Computed values

When orthorhombic RbLiCe2S4 (#63) (T = 300 K) is calculated with r²SCAN+rVV10, the κ_L ∥ a (within one 100 nm grain) is 2.7 W/m-K, the grain-interior phonon thermal conductivity parallel to b at 100 nm grain size is 1.3 W/m-K and the intragrain lattice thermal conductivity along c for a grain size of 100 nm is 1.4 W/m-K.
When rhombohedral Sr3DyRhO6 (#167) (T = 600 K) is calculated with DFT-r2SCAN, the κ_L ∥ a (within one 100 nm grain) is 1.9 W/m-K, the grain-interior phonon thermal conductivity parallel to b at 100 nm grain size is 1.9 W/m-K and the intragrain lattice thermal conductivity along c for a grain size of 100 nm is 3.2 W/m-K.
When tetragonal CdZnS2 (#115) (T = 300 K) is calculated with DFT-r2SCAN, the κ_L ∥ a (within one 100 nm grain) is 6.8 W/m-K, the grain-interior phonon thermal conductivity parallel to b at 100 nm grain size is 6.8 W/m-K and the intragrain lattice thermal conductivity along c for a grain size of 100 nm is 4.9 W/m-K.
We ran DFT-r2SCAN on monoclinic AgInW2O8 (#15) (T = 600 K) and found that its κ_L ∥ a (within one 100 nm grain) is 1.8 W/m-K, its grain-interior phonon thermal conductivity parallel to b at 100 nm grain size is 1.3 W/m-K and its intragrain lattice thermal conductivity along c for a grain size of 100 nm is 2.6 W/m-K.
When monoclinic ZnBeTe2 (#8) (T = 300 K) is calculated with r²SCAN+rVV10, the κ_L ∥ a (within one 100 nm grain) is 6.0 W/m-K, the grain-interior phonon thermal conductivity parallel to b at 100 nm grain size is 8.4 W/m-K and the intragrain lattice thermal conductivity along c for a grain size of 100 nm is 6.1 W/m-K.
When rhombohedral Rb2Hf3OF12 (#166) (T = 300 K) is calculated with DFT-r2SCAN, the κ_L ∥ a (within one 100 nm grain) is 1.3 W/m-K, the grain-interior phonon thermal conductivity parallel to b at 100 nm grain size is 1.3 W/m-K and the intragrain lattice thermal conductivity along c for a grain size of 100 nm is 0.59 W/m-K.
We ran DFT-r2SCAN on monoclinic Zn3SeS2 (#9) (T = 300 K) and found that its κ_L ∥ a (within one 100 nm grain) is 6.6 W/m-K, its grain-interior phonon thermal conductivity parallel to b at 100 nm grain size is 5.8 W/m-K and its intragrain lattice thermal conductivity along c for a grain size of 100 nm is 6.6 W/m-K.
When tetragonal CeSF (#129) (T = 300 K) is calculated with DFT-r2SCAN, the κ_L ∥ a (within one 100 nm grain) is 3.6 W/m-K, the grain-interior phonon thermal conductivity parallel to b at 100 nm grain size is 3.6 W/m-K and the intragrain lattice thermal conductivity along c for a grain size of 100 nm is 3.1 W/m-K.
We ran r²SCAN+U on rhombohedral Sr3FeRhO6 (#167) (T = 300 K) and found that its κ_L ∥ a (within one 100 nm grain) is 3.3 W/m-K, its grain-interior phonon thermal conductivity parallel to b at 100 nm grain size is 3.3 W/m-K and its intragrain lattice thermal conductivity along c for a grain size of 100 nm is 6.2 W/m-K.
We ran r²SCAN+rVV10 on Zn4(P2S6)3 (C2/m) (at 300 K) and found that its κ_L ∥ a (within one 100 nm grain) is 1.0 W/m-K, its grain-interior phonon thermal conductivity parallel to b at 100 nm grain size is 1.6 W/m-K and its intragrain lattice thermal conductivity along c for a grain size of 100 nm is 0.64 W/m-K.
We ran DFT-r2SCAN on hexagonal Ca3SbBO3 (#194) (T = 300 K) and found that its κ_L ∥ a (within one 100 nm grain) is 2.1 W/m-K, its grain-interior phonon thermal conductivity parallel to b at 100 nm grain size is 2.1 W/m-K and its intragrain lattice thermal conductivity along c for a grain size of 100 nm is 1.8 W/m-K.
When CuAl3Se5 (P1) (at 600 K) is calculated with DFT-r2SCAN, the κ_L ∥ a (within one 100 nm grain) is 1.5 W/m-K, the grain-interior phonon thermal conductivity parallel to b at 100 nm grain size is 1.6 W/m-K and the intragrain lattice thermal conductivity along c for a grain size of 100 nm is 1.4 W/m-K.